With HSE06, we obtain for In3PAsSb [Pm] (-1.2% uniaxial strain along [100]) a calculated smallest direct gap of 0.234 eV.